DFT results

CNH2* → CNH* + H* on Al/Rh-terminated RhAl(110) / harmonic transition-state theory on optB88-vdW//rev-vdW-DF2 (remark: the same calculation in rev-vdW-DF2 missed its lab check on barriers; a much lower path may exist) / log10(k1/s⁻¹), forward step, T = 200 °C: 0.6 / log10(k1/s⁻¹), forward step, T = 300 °C: 2.8 / log10(k1/s⁻¹), forward step, T = 400 °C: 4.3 / log10 of the reverse rate constant in s⁻¹ at 300 °C, per site at unit coverages: -1.5
dissociation of adsorbed cyclo[CH(O)CHCHCHCH] into adsorbed Cp and O on Ru(10-11) / harmonic transition-state theory on rev-vdW-DF2 (remark: this method missed its lab check on barriers) / log10(k1/s⁻¹), forward step, T = 200 °C: 7.9 / log10(k1/s⁻¹), forward step, T = 300 °C: 8.9 / log10(k1/s⁻¹), forward step, T = 400 °C: 9.5 / log10 of the reverse rate constant in s⁻¹ at 300 °C, per site at unit coverages: -3.3